Within DFT (r2SCAN), ScMg7 (space group I4/mmm) is found to have a heat of formation of 0.0 eV/atom.
Tl4MnPu3O12 (space group Im-3m) was studied in r2SCAN shifted to the HSE06 gap, where its long-wavelength limit of the optical refractive index n∞ equals 2.82, its electronic contribution to the dielectric constant equals 7.96, its n at 589 nm equals 2.68, its photon energy at which the direct absorption coefficient reaches 1 μm⁻¹ equals 1.70 eV, its theoretical absorption edge offset above Eg equals 0.14 eV and its photon energy at which the direct absorption coefficient reaches 10 μm⁻¹ equals 1.75 eV.